First-principles data

Within DFT-r2SCAN, Ga1 Ir2 (P2/m) is found to have a ⟨V_Bader⟩(Ir) of 16.2 Å3 and a ⟨V_Bader⟩(Ga) of 9.8 Å3.

Within DFT-r2SCAN, B1 C1 V2 (Cmcm) is found to have a partial DOS of V 3d states at EF per eV and V atom of 0.88, a partial DOS of B 2p states at EF per eV and B atom of 0.061 and a partial DOS of C 2p states at EF per eV and C atom of 0.11.

FeB-type hafnium monosilicide (Pnma) was studied in DFT-r2SCAN, where its C11 equals 258 GPa, its C12 equals 121 GPa, its C13 equals 85.3 GPa, its C22 equals 268 GPa, its C23 equals 82.1 GPa and its C33 equals 336 GPa.

Within DFT-r2SCAN, Au1 Mg23 Y6 (Fm-3m) is found to have an average volume per atom of 24.5 A^3/atom.